Simulation summary

When N on P's site at the coherent twin boundary on (111) in indium phosphide (InP) (No. 216) (ortho-twin, in the 0 charge state) is calculated with HSE06 on r²SCAN geometries (VASP) (remark: not checked against measurements), the ΔE$_{seg}$ (site adjacent to the fault plane, nearest position, negative = segregation favored) is -0.016 eV.
When the recoil ejection of Cl from the surface of pristine Cu(100) after an uptake of 3.9 Cl atoms nm⁻² (outermost Cl atom with 4 Cl-Cu bonds to the surface, recoil along the outward surface normal, 1.01 nm² cell, 0 K) is calculated with r2SCAN, the mean length of its Cl-Cu bonds to the surface (before the kick) is 2.46 Å, the q$_{Bader}$ of the kicked Cl (before the kick) is -0.56 e and the avg. Bader charge (bonded Cu neighbors, pre-kick) is 0.12 e.
When interstitial H next to interstitial O in HfZrO4 (Pc) (polar orthorhombic phase, Hf and Zr in alternate (001) planes, charge +1, on the O site with 2 Zr at 2.04 to 2.16 Å and 1 Hf at 2.13 Å, atom: O with 1 O at 1.45 Å, 2 Hf at 2.10 to 2.74 Å and 2 Zr at 2.18 to 2.75 Å, bonded to the defect's own O) is calculated with r²SCAN ΔSCF (remark: such values missed their lab check), the O 1s BE shift referenced to the same crystallographic site in the pristine host is 2.65 eV, the O 1s BE shift referenced to the mean over O sites in the pristine host is 2.43 eV, the O 1s BE shift due to initial-state effects, relative to the same lattice site in the pristine bulk is 2.43 eV and the final-state term of the O 1s CLS (referenced to the equivalent site in the defect-free bulk) is 0.22 eV.
We ran r²SCAN on r²SCAN+rVV10 geometries on a C atom (in C6H18N3Sn; bonded to 3 H and N; C-N 1.44 Å; one of 5 alike) of reacted Sn(NMe2)4 (split into C6H18N3Sn (on Al and Ru) and C2H6N (on Al and Ru)) on clean RuAl(110) surface (adsorbate coverage of 1.00 per nm²) (remark: other products may be lower) and found that its initial-state Bader charge of C (no core hole) is 0.36 e, its final-state partial charge on C from Bader analysis, including the charge of the core hole is -0.74 e, its Bader electron gain ΔN of the adsorbate in response to core ionization (overestimates the transferred charge) is 0.55 and its difference between the highest and lowest initial-state C 1s shifts of like atoms is 0.19 eV.
We ran r2SCAN on substitutional antimony on the nitrogen site in beta-Si$_{3}$N$_{4}$ (No. 176) (net charge +2, on the nitrogen lattice site with 3 N–Si bonds of 1.73 Å) and found that its Bader partial charge q on one nitrogen atom lying 2.3 Å from the defect center is -2.15 e, its average partial charge from Bader analysis of 3 silicon atoms 2.4 Å away from the defect center is 2.91 e, its Bader partial charge q on one nitrogen atom lying 2.8 Å from the defect center is -2.25 e, its average partial charge from Bader analysis of 6 nitrogen atoms 3.0 Å away from the defect center is -2.31 e, its average partial charge from Bader analysis of 3 nitrogen atoms 3.1 Å away from the defect center is -2.30 e and its average partial charge from Bader analysis of 3 silicon atoms 3.2 Å away from the defect center is 3.06 e.
We ran a collision-limit estimate on r²SCAN-D4//PBE0-D3(BJ) on the gas-phase reaction CoCl(CO)4 → Co(CO)4 + Cl (remark: not checked against measurements; a ground state's spin is unsure) and found that its log10 of an upper bound on the high-pressure rate constant in s⁻¹ at 200 °C is -9.8, its log10 of an upper bound on the high-pressure rate constant in s⁻¹ at 300 °C is -5.1 and its log10 of an upper bound on the high-pressure rate constant in s⁻¹ at 400 °C is -1.8.
When a single Ir adatom on clean Ge(100)-p(2×2) with buckled dimers (including reactions with the surface) is calculated with r²SCAN+rVV10 (remark: this method missed its lab check; it reacts with the surface, and a lower structure may well be missing), the adsorption energy relative to the isolated gas-phase atom (positive = exothermic) is 5.68 eV.
When an O atom (bonded to 2 In and 1 Ga; 2.42 Å from the defect) at interstitial H (charge +1; as a hydroxyl; nearest metals In at 2.5 Å, In at 2.7 Å, Ga at 3.0 Å, In at 3.2 Å and In at 3.3 Å) in amorphous indium gallium zinc oxide with an atomic ratio of In:Ga:Zn = 1:4:1 is calculated with r2SCAN (remark: not checked against measurements; a learned potential made the glass; without the cell's charged background, about 0.2 eV higher per unit of positive charge; with the core hole its sign may differ), the O 1s binding energy shift in the initial-state approximation, relative to the O mean in the pristine film is -0.24 eV and the initial-state oxygen 1s core-electron binding energy minus that of the same atom without the defect is 0.08 eV.